HgIn₄As₄Se (R3m, #160) by DFT-PBEsol => formation energy -0.20 eV per atom